DFT results

Task: estimate the DFT-r2SCAN result for AgRhTe₄ [P2₁/c].
Answer: mass density 7.80 g/cm3, formation energy with respect to competing phases 6 meV atom⁻¹, E_coh 3.16 eV per atom and density of states at the Fermi level 0.34 per eV per atom